DFT-PBEsol predicts that the neutral point defect F_{i} in Li2HfMoO6 (#146) (pure-element reservoirs, 40-atom supercell) has a ΔE_f of -0.29 eV.

DFT-PBEsol predicts that Ir4Cd (#166) has an electronic density of states near the Fermi level (within about 0.2 eV) of 0.894 states/eV per atom.